Simulation summary

Crystal  Case  Method  Remark  Result
gaseous AlMe2F  name: fluorodimethylaluminium  PBE0-D3(BJ)//ωB97X-D3(BJ)  not checked against measurements; the ion is at best metastable  adiabatic electron affinity 0.17 eV; VDE (anion) 0.96 eV
gaseous HBr  name: hydrogen bromide  ωB97M-V//ωB97X-D3(BJ)  not checked against measurements; the ion is at best metastable  electron affinity (adiabatic, anion in loosely held pieces) -0.22 eV
gaseous Ta(NtBu)(NMe2)3  name: (tert-butylimido)tris(dimethylamido)tantalum  B2GP-PLYP-D3(BJ)//ωB97X-D3(BJ)  not checked against measurements; the ion is at best metastable  adiabatic electron affinity -0.55 eV; VDE (anion) 0.43 eV
gaseous CH3CH2C(O)CH2  -  ωB97M-V//ωB97X-D3(BJ)  not checked against measurements  adiabatic electron affinity 1.71 eV
gaseous Si  name: silicon atom  ωB97M-V//ωB97X-D3(BJ)  not checked against measurements  adiabatic electron affinity 1.28 eV
gaseous Mo(OH)4  name: tetrahydroxomolybdenum  PBE0-D3(BJ)//ωB97X-D3(BJ)  not checked against measurements; a ground state's spin is unsure  adiabatic electron affinity 0.71 eV; VDE (anion) 2.12 eV
gaseous CHF2CF2O  -  ωB97M-V//ωB97X-D3(BJ)  not checked against measurements  adiabatic electron affinity 4.24 eV
gaseous HfF4(OMe2)  name: (dimethyl ether)tetrafluorohafnium  ωB97M-V//ωB97X-D3(BJ)  not checked against measurements; the ion is at best metastable; a dipole-bound anion wouldn't show in this basis  adiabatic electron affinity -0.34 eV
gaseous SnMe3(Me-amd)  name: (N,N'-dimethylacetamidinato)trimethyltin  ωB97M-V//ωB97X-D3(BJ)  not checked against measurements; the ion is at best metastable  EA_ad (rearranged anion structure) -0.42 eV; vertical detachment energy of the rearranged anion 1.56 eV
gaseous Ru(PhEt)(dmbd)  name: (2,3-dimethylbutadiene)(ethylbenzene)ruthenium  PBE0-D3(BJ)//ωB97X-D3(BJ)  not checked against measurements; the ion is at best metastable  adiabatic electron affinity -0.56 eV; VDE (anion) 0.27 eV
gaseous WSCl  name: chlorosulfidotungsten  B2GP-PLYP-D3(BJ)//ωB97X-D3(BJ)  not checked against measurements; a ground state's spin is unsure  adiabatic electron affinity 2.10 eV; VDE (anion) 2.21 eV
gaseous La(CF3)  name: (trifluoromethyl)lanthanum  ωB97M-V//ωB97X-D3(BJ)  not checked against measurements; spin-contaminated  EA_ad (rearranged anion structure) 2.43 eV
gaseous Ni(NH2)2  name: diamidonickel  PBE0-D3(BJ)//ωB97X-D3(BJ)  not checked against measurements; a structure keeps a stray imaginary mode  adiabatic electron affinity 1.10 eV; VDE (anion) 1.09 eV
gaseous AlF2(OMe2)  name: (dimethyl ether)difluoroaluminium  ωB97M-V//ωB97X-D3(BJ)  not checked against measurements  electron affinity (adiabatic, anion in loosely held pieces) 1.37 eV
gaseous LuCl  name: lutetium monochloride  ωB97M-V//ωB97X-D3(BJ)  not checked against measurements; includes a large, rough spin-orbit shift; more diffuse functions might bind the anion more  adiabatic electron affinity 0.18 eV; VDE (anion) 0.19 eV
gaseous SnH3(NMe2)  name: (dimethylamido)trihydridotin  r²SCAN-D4//ωB97X-D3(BJ)  not checked against measurements; the ion is at best metastable  adiabatic electron affinity 0.05 eV; VDE (anion) 1.26 eV
gaseous TeCl2  name: tellurium dichloride  r²SCAN-D4//ωB97X-D3(BJ)  this method's mean absolute error is over its lab check's limit  adiabatic electron affinity 2.81 eV
gaseous ScCp2  name: bis(cyclopentadienyl)scandium  r²SCAN-D4//ωB97X-D3(BJ)  not checked against measurements; a ground state's spin is unsure; more diffuse functions might bind the anion more; the ion is at best metastable  adiabatic electron affinity 0.22 eV; VDE (anion) 0.32 eV
gaseous iPr-fmd  name: the neutral radical of the N,N'-diisopropylformamidinato ligand  B2GP-PLYP-D3(BJ)//ωB97X-D3(BJ)  -  adiabatic electron affinity 2.07 eV
gaseous Si(CF3)4  name: tetrakis(trifluoromethyl)silane  ωB97M-V//ωB97X-D3(BJ)  -  adiabatic electron affinity 1.35 eV
gaseous Ru(NH2)2  name: diamidoruthenium  B2GP-PLYP-D3(BJ)//ωB97X-D3(BJ)  not checked against measurements; a ground state's spin is unsure; a structure keeps a stray imaginary mode  adiabatic electron affinity 1.17 eV
gaseous P(NCO)2  name: bis(isocyanato)phosphorus  ωB97M-V//ωB97X-D3(BJ)  not checked against measurements  adiabatic electron affinity 1.71 eV
gaseous SbH(NHMe)2  name: hydridobis(methylamido)antimony  CCSD(T)//ωB97X-D3(BJ)  not checked against measurements; the ion is at best metastable  adiabatic electron affinity -0.24 eV; VDE (anion) 0.86 eV
gaseous PCl(SH)  name: chloro(sulfanyl)phosphorus  ωB97M-V//ωB97X-D3(BJ)  not checked against measurements  adiabatic electron affinity 1.76 eV
gaseous hmds  name: bis(trimethylsilyl)aminyl radical  CCSD(T)//ωB97X-D3(BJ)  -  adiabatic electron affinity 2.74 eV
gaseous TiCl(NH2)2  name: diamidochlorotitanium  ωB97M-V//ωB97X-D3(BJ)  not checked against measurements; a ground state's spin is unsure  adiabatic electron affinity 0.57 eV; VDE (anion) 1.01 eV
gaseous SiH(tBu)  name: (tert-butyl)hydridosilicon  ωB97M-V//ωB97X-D3(BJ)  not checked against measurements  adiabatic electron affinity 0.79 eV
gaseous Nb(NtBu)H  name: (tert-butylimido)hydridoniobium  r²SCAN-D4//ωB97X-D3(BJ)  not checked against measurements; a ground state's spin is unsure  adiabatic electron affinity 0.78 eV; VDE (anion) 1.15 eV
gaseous SiH(NH2)  name: amidohydridosilicon  r²SCAN-D4//ωB97X-D3(BJ)  not checked against measurements; more diffuse functions might bind the anion more; the ion is at best metastable  adiabatic electron affinity 0.15 eV; VDE (anion) 0.35 eV
gaseous AcOtBu  name: tert-butyl acetate  r²SCAN-D4//ωB97X-D3(BJ)  not checked against measurements; the ion is at best metastable  electron affinity (adiabatic, anion in loosely held pieces) 0.05 eV; VDE (fragmented anion, loosely held together) 2.66 eV
gaseous TeHCl  name: chlorohydridotellurium  r²SCAN-D4//ωB97X-D3(BJ)  this method's mean absolute error is over its lab check's limit  adiabatic electron affinity 1.84 eV
gaseous MoO2Cl  name: chlorodioxomolybdenum  PBE0-D3(BJ)//ωB97X-D3(BJ)  not checked against measurements; a ground state's spin is unsure  adiabatic electron affinity 2.48 eV; VDE (anion) 2.87 eV